Computed values

gallium vanadate in P2/c, No. 13 / r2SCANh / E_f: -2.30 eV/atom